We ran MS2 on a neutral Co-on-Nb antisite (Co<sub>Nb</sub>) in TaNbCo<sub>4</sub> [F-43m] (24-atom cell, from the pure elements) (remark: doubtful: it includes the strain energy of another functional's geometry) and found that its energy of formation is -0.35 eV.
When a neutral O vacancy in WO3 [Pm-3m] (32-atom cell, W-rich) is calculated with GGA-PBE, the energy of formation is 0.51 eV.
We ran revPBE+D3(BJ) on a neutral F vacancy defect (Vac<sub>F</sub>) (next to 9 F and 3 Lu) in lutetium fluoride [P-3c1] (24-atom cell, F-rich) (remark: doubtful: it includes the strain energy of another functional's geometry) and found that its energy of formation is 6.28 eV.
We ran r²SCAN on a neutral Br vacancy defect (Va<sub>Br</sub>) in CsVBr<sub>3</sub> [P6<sub>3</sub>/mmc] (30-atom cell, from the pure elements) (remark: not the ground state) and found that its energy of formation is 3.73 eV.